compound & symmetry & system & method & result \\
\hline
LaLuAl$_{2}$O$_{6}$ & R32, rhombohedral & - & r²SCAN & enthalpy of formation -3.62 eV/atom \\
FeSe & Pnma & - & rev-vdW-DF2 & density of states N(E) averaged over approximately E$_{F}$ ± 0.2 eV 0.829 states/eV per atom; total-energy difference E − E_P63/mmc -2.27 meV/atom \\
Ta2CrSi6 & C222 & - & MACE-MPA-0 (machine-learned potential) & mean atomic volume 13.8 Å³/atom \\
MoP & P$\bar{6}$m2, hexagonal & biaxially strained by -2.4% in the (0001) plane & PET-MAD-S 1.6 (machine-learned potential) & ΔE vs. the undeformed cell 18.36 meV/atom; average in-plane stress (σ$_{xx}$ + σ$_{yy}$)/2 (tensile > 0) -8.715 GPa \\
TiTa$_{2}$Nb$_{2}$N$_{5}$ & C2/m, monoclinic & biaxially strained by +0.5% in the (001) plane & SevenNet-l3i5 (machine-learned potential) & mean atomic volume 10.7 Å³/atom \\
YSc$_{2}$In$_{2}$N$_{5}$ & Imm2, orthorhombic & - & PBE & longest center-to-vertex distance in the In coordination polyhedron 2.447 angstrom \\
RuNbO$_{4}$ & Cmmm, orthorhombic & biaxially strained by +1% in the (001) plane & PBE & mean atomic volume 11.5 Å³/atom \\
HgMg3S3Se & P3m1 & - & PBEsol & mass per unit volume 3.861 g cm⁻³; mean distance to the closest neighbouring atom 2.477 angstrom; a-axis lattice constant 4.107 angstrom; unit cell dimension c 13.21 angstrom; mean distance d$_{avg}$ of the 4 nearest atoms from the Mg site 2.493 angstrom \\
BiSbSe3 & R3m & - & PBE+D4 & enthalpy of formation -0.31 eV/atom \\
defect chalcopyrite ZnGa2Se4 & I-4 & - & GLLB-SC & electron effective mass 0.16 mₑ \\
Fe$_{2}$CoPd & P4/mmm, tetragonal & shear strain of +4.5% between the [100] and [001] directions & PBEsol & total magnetic moment per atom 1.84 μB/atom \\
SmLa & P4/mmm & - & PBEsol & enthalpy of formation 0.03 eV/atom \\